Calculated properties

We ran scalar-relativistic Hartree-Fock on an isolated system of two neutral mercury atoms (lowest electronic state found, spin-unrestricted) (remark: unlike r2SCAN's) and found that its net number of unpaired electrons at 0.5 Å is 2 and its net number of unpaired electrons at 1.6 Å is 2.
When the reaction N2H4(g) → NH2* + NH2* (dissociative adsorption; NH2 goes to the Ga rest atom and NH2 to the Ga adatom) at an adatom and the nearest rest atom (bare Ga and bare Ga) on 2×2 Ga adatom structure of clean GaN(0001) (1.05 nm² cell) is calculated with RPBE//r2SCAN+rVV10 (remark: not checked against measurements), the E_ads before reaction (negative = bound) is -0.91 eV and the energy of the product relative to the separated reactants is -2.99 eV.